First-principles data

## HgSe$_2$Zn (Ima2)
vdW-DF-cx results
remark: doubtful: the gap is so narrow that the bands may be crossed or inverted
computed band gap: 0.05 eV